Computed values

GaInZnO$_{4}$ in R3m, #160, Hf at the In position, modeled as ordered, 1 x 10^20 defects per cm^3 of charge +1, ignoring phonon scattering by free carriers, mean over all directions by HSE06 (partly with r2SCAN force constants) + T-matrix and Boltzmann transport (remark: the same calculation in r2SCAN missed its lab check on dopants that give free carriers; the real, disordered material conducts heat much less well) -> κ$_{L}$ (300 K, defect mass perturbation only) 23.6 W/m·K
4H-SiC in P63mc, S on C's site, 4H polytype, hexagonal (h) C site, charge +2, no free-carrier scattering, 1e20 defects/cm³ by PBEsol (partly with r2SCAN force constants) + T-matrix and Boltzmann transport (remark: the same calculation in r2SCAN missed its lab check on dopants that give free carriers; the defect's scattering is probably a little low) -> lattice thermal conductivity perpendicular to the c axis at room temperature 282 W/m·K, phonon thermal conductivity parallel to the c-axis at room temperature 250 W/m·K
alpha-Al$_{2}$O$_{3}$ in R$\bar{3}$c, #167, Nb at the Al position, orientation-averaged, defect charge -1, spin moment 3 μ$_{B}$, concentration 1·10²⁰ cm⁻³, neglecting scattering by free electrons and holes by r2SCAN + T-matrix and Boltzmann transport (remark: this method missed its lab check on dopants that give free carriers; the defect's scattering is probably a little low; leaves out scattering by the defect's spin or reorientation) -> lattice thermal conductivity κ$_{L}$ at room temperature including only the force-constant perturbation of the defect 32.4 W/m·K
diamond (C), substitutional In, q = -1, defect density 1×10²⁰ cm⁻³, without phonon-carrier scattering by HSE06 (partly with r2SCAN force constants) + T-matrix and Boltzmann transport (remark: the same calculation in r2SCAN missed its lab check on dopants that give free carriers; from a small supercell, whose images affect the defect strongly) -> κ$_{L}$ (300 K, defect mass perturbation only) 571 W/m·K, lattice thermal conductivity κ$_{L}$ at room temperature including only the force-constant perturbation of the defect 960 W/m·K
Ge, substitutional Br, q = +1, no scattering by free electrons or holes by PBEsol (partly with r2SCAN force constants) + T-matrix and Boltzmann transport (remark: the same calculation in r2SCAN missed its lab check on dopants that give free carriers; rough, as its electronic state depends on the k-points; the host's gap nearly or wholly closes in this functional) -> lattice thermal conductivity at room temperature for a defect concentration of 1 × 10¹⁷ cm⁻³ 49.8 W/m·K, 300 K lattice thermal conductivity at a defect density of 1E18 cm-3 48.7 W/m·K, 300 K lattice thermal conductivity at a defect density of 1E19 cm-3 42.0 W/m·K, lattice thermal conductivity (LTC) with 1 × 10^20 defects/cm^3 at room temperature 24.8 W/m·K, lattice thermal conductivity κ$_{L}$ (300 K, 1e21 defects/cm³) 9.18 W/m·K
β-Si$_{3}$N$_{4}$, Pt at the Si position, 1×10²⁰ cm⁻³ defects in the -4 charge state, Pt displaced from the lattice site on relaxation, without phonon–carrier scattering by HSE06 (partly with r2SCAN force constants) + T-matrix and Boltzmann transport (remark: the same calculation in r2SCAN missed its lab check on dopants that give free carriers; the defect's scattering is probably a little low; this method makes the pure crystal's conductivity far too high) -> lattice thermal conductivity perpendicular to the c axis at room temperature 34.2 W/m·K, phonon thermal conductivity parallel to the c-axis at room temperature 60.5 W/m·K
monoclinic HfO$_{2}$ in P2$_{1}$/c, #14, C at the O position, O site with CN = 3, q = -2, defect conc. 1E20/cm3, excl. free-carrier scattering, direction-averaged by PBEsol (partly with r2SCAN force constants) + T-matrix and Boltzmann transport (remark: the same calculation in r2SCAN missed its lab check on dopants that give free carriers; the defect's scattering is probably a little low; the host's anharmonic force constants fit less well than usual) -> lattice thermal conductivity κ$_{L}$ at room temperature including only the force-constant perturbation of the defect 10.8 W/m·K
GaN, Cu at the Ga position, defect charge -1, spin moment 1 μ$_{B}$, scattering by free carriers excluded, direction-averaged by r2SCAN + T-matrix and Boltzmann transport (remark: this method missed its lab check on dopants that give free carriers; the defect's scattering is probably a little low; leaves out scattering by the defect's spin or reorientation) -> lattice thermal conductivity at room temperature for a defect concentration of 1 × 10¹⁷ cm⁻³ 239 W/m·K, 300 K lattice thermal conductivity at a defect density of 1E18 cm-3 226 W/m·K, 300 K lattice thermal conductivity at a defect density of 1E19 cm-3 169 W/m·K, lattice thermal conductivity (LTC) with 1 × 10^20 defects/cm^3 at room temperature 73.6 W/m·K
AlAs, Ru at the Al position, q = +1, defect density 1×10²⁰ cm⁻³, without phonon-carrier scattering by PBEsol (partly with r2SCAN force constants) + T-matrix and Boltzmann transport (remark: the same calculation in r2SCAN missed its lab check on dopants that give free carriers) -> κ$_{L}$ (300 K, defect mass perturbation only) 39.2 W/m·K
monoclinic Ga$_{2}$O$_{3}$, P at the O position, 3-fold O site (bonded to 2 tetrahedral Ga), q = +1, off-site P, without phonon–carrier scattering, defect density 1e20 cm⁻³, orientational average by HSE06 (partly with r2SCAN force constants) + T-matrix and Boltzmann transport (remark: the same calculation in r2SCAN missed its lab check on dopants that give free carriers; the defect's scattering is probably a little low) -> lattice contribution to thermal conductivity at room temperature including boundary scattering with L$_{b}$ = 20 nm 4.73 W/m·K, lattice contribution to thermal conductivity at room temperature including boundary scattering with L$_{b}$ = 100 nm 7.20 W/m·K, lattice contribution to thermal conductivity at room temperature including boundary scattering with L$_{b}$ = 1000 nm 10.8 W/m·K
bixbyite In$_{2}$O$_{3}$ in Ia$\bar{3}$, #206, Cu at the In position, 1×10²⁰ cm⁻³ of neutral defects at In(S$_{6}$) sites, each with 2 unpaired electrons by PBEsol (partly with r2SCAN force constants) + T-matrix and Boltzmann transport (remark: the same calculation in r2SCAN missed its lab check; leaves out scattering by the defect's spin or reorientation) -> κ$_{L}$ (300 K, defect mass perturbation only) 12.5 W/m·K, lattice thermal conductivity κ$_{L}$ at room temperature including only the force-constant perturbation of the defect 12.4 W/m·K
zinc-blende BN, Mg at the B position, defect conc. 1E20/cm3, q = +1, 2 unpaired e⁻, excl. free-carrier scattering by HSE06 (partly with r2SCAN force constants) + T-matrix and Boltzmann transport (remark: the same calculation in r2SCAN missed its lab check on dopants that give free carriers; the defect's scattering is probably a little low; leaves out scattering by the defect's spin or reorientation; rough, as its spin state depends on the k-points) -> lattice thermal conductivity κ$_{L}$ at room temperature including only the force-constant perturbation of the defect 399 W/m·K
rutile SnO$_{2}$ in P4$_{2}$/mnm, #136, Ta at the Sn position, q = +1, defect density 1×10²⁰ cm⁻³, without phonon-carrier scattering by r2SCAN + T-matrix and Boltzmann transport (remark: this method missed its lab check on dopants that give free carriers; the defect's scattering is probably a little low) -> lattice thermal conductivity perpendicular to the c axis at room temperature 32.3 W/m·K, phonon thermal conductivity parallel to the c-axis at room temperature 46.8 W/m·K
zinc-blende BP, Ta at the B position, 1×10²⁰ cm⁻³ defects in the +2 charge state, Ta displaced from the lattice site on relaxation, without phonon–carrier scattering by r2SCAN + T-matrix and Boltzmann transport (remark: this method missed its lab check on dopants that give free carriers) -> lattice contribution to thermal conductivity at room temperature including boundary scattering with L$_{b}$ = 20 nm 23.5 W/m·K, lattice contribution to thermal conductivity at room temperature including boundary scattering with L$_{b}$ = 100 nm 45.0 W/m·K, lattice contribution to thermal conductivity at room temperature including boundary scattering with L$_{b}$ = 1000 nm 63.3 W/m·K
cubic BAs in F-43m, interstitial Na, charge +1, no free-carrier scattering by r2SCAN + T-matrix and Boltzmann transport (remark: this method missed its lab check on dopants that give free carriers) -> lattice thermal conductivity at room temperature for a defect concentration of 1 × 10¹⁷ cm⁻³ 1420 W/m·K, 300 K lattice thermal conductivity at a defect density of 1E18 cm-3 1190 W/m·K, 300 K lattice thermal conductivity at a defect density of 1E19 cm-3 546 W/m·K, lattice thermal conductivity (LTC) with 1 × 10^20 defects/cm^3 at room temperature 174 W/m·K, lattice thermal conductivity κ$_{L}$ (300 K, 1e21 defects/cm³) 72.2 W/m·K
AlN, C at the Al position, charge state 0, 1 unpaired spin, C displaced from the lattice site, defect density 1e20 cm⁻³, directional average by HSE06 (partly with r2SCAN force constants) + T-matrix and Boltzmann transport (remark: the same calculation in r2SCAN missed its lab check; leaves out scattering by the defect's spin or reorientation) -> κ$_{L}$ (300 K, defect mass perturbation only) 297 W/m·K, lattice thermal conductivity κ$_{L}$ at room temperature including only the force-constant perturbation of the defect 185 W/m·K
ZnO, Sc at the Zn position, charge state +1, free-carrier scattering neglected, defect concentration 1 × 10²⁰ cm⁻³, directionally averaged by r2SCAN + T-matrix and Boltzmann transport (remark: this method missed its lab check on dopants that give free carriers; the defect's scattering is probably a little low) -> lattice contribution to thermal conductivity at room temperature including boundary scattering with L$_{b}$ = 20 nm 10.2 W/m·K, lattice contribution to thermal conductivity at room temperature including boundary scattering with L$_{b}$ = 100 nm 19.6 W/m·K, lattice contribution to thermal conductivity at room temperature including boundary scattering with L$_{b}$ = 1000 nm 31.1 W/m·K
GaAs, Bi at the Ga position, neutral, defect concentration 1 × 10²⁰ cm⁻³ by PBEsol (partly with r2SCAN force constants) + T-matrix and Boltzmann transport (remark: the same calculation in r2SCAN missed its lab check; from a small supercell, whose images affect the defect strongly) -> lattice contribution to thermal conductivity at room temperature including boundary scattering with L$_{b}$ = 20 nm 4.74 W/m·K, lattice contribution to thermal conductivity at room temperature including boundary scattering with L$_{b}$ = 100 nm 8.26 W/m·K, lattice contribution to thermal conductivity at room temperature including boundary scattering with L$_{b}$ = 1000 nm 12.0 W/m·K
Si, substitutional Rh, q = +1, defect density 1×10²⁰ cm⁻³, without phonon-carrier scattering by r2SCAN + T-matrix and Boltzmann transport (remark: this method missed its lab check on dopants that give free carriers) -> lattice contribution to thermal conductivity at room temperature including boundary scattering with L$_{b}$ = 20 nm 13.4 W/m·K, lattice contribution to thermal conductivity at room temperature including boundary scattering with L$_{b}$ = 100 nm 25.7 W/m·K, lattice contribution to thermal conductivity at room temperature including boundary scattering with L$_{b}$ = 1000 nm 39.8 W/m·K
zinc-blende Ge$_{0.5}$Si$_{0.5}$ in F$\bar{4}$3m, #216, Zr at the Ge position, ordered structure, neutral charge state, off-center Zr, defect concentration 1×10²⁰ cm⁻³ by HSE06 (partly with r2SCAN force constants) + T-matrix and Boltzmann transport (remark: the same calculation in r2SCAN missed its lab check; from a small supercell, whose images affect the defect strongly; the real, disordered material conducts heat much less well) -> κ$_{L}$ (300 K, defect mass perturbation only) 119 W/m·K, lattice thermal conductivity κ$_{L}$ at room temperature including only the force-constant perturbation of the defect 45.0 W/m·K